DFT results

HSE06 gives TaPtIn [F4̄3m] a theoretical E_g^dir of 1.48 eV.